cerium(001)/lithium chloride (110) stack by r²SCAN+rVV10 => interfacial distance 2.59 Å
InP/Hg0.4375Zn0.5Mg0.0625Se on InP(110) by HSE06 with spin–orbit coupling => valence band step from Hg₀.₄₃₇₅Zn₀.₅Mg₀.₀₆₂₅Se to InP 0.147 eV, computed energy gap of InP 1.384 eV, computed energy gap of Hg₀.₄₃₇₅Zn₀.₅Mg₀.₀₆₂₅Se 1.046 eV
Cmcm TiSi2(010) on Fddd RuGa2(010) by r²SCAN+rVV10 (remark: this method failed a lab check: work of separation) => W_sep 3.23 J m⁻²
AlB2-type yttrium disilicide (112̄0) on Ti₃Se₄(101̄0) by r²SCAN+rVV10 => shortest interfacial contact distance 2.43 Å, CPD 0.18 eV